PBEsol+D3 run on cadmium zinc sulfide (CdZnS2) (space group #8), (0 1 0) face, 3.9 Å film (remark: doubtful: it includes the strain energy of another functional's geometry) finished: specific surface energy = 0.60 J/m^2
r2SCAN+rVV10 run on Al2In3NP4 (0 1 0) (space group #8), 7.8 Å film finished: specific surface energy = 0.96 J/m^2
MACE-MPA-0 (machine-learned potential) run on Ta5Ru3 (space group P4/mmm), (110) surface, 6.7 Å film finished: specific surface energy = 2.31 J/m^2
MS1 run on hexagonal LaH3O3 (space group P63/m), (0001) surface, 3.8 Å film finished: specific surface energy = 0.34 J/m^2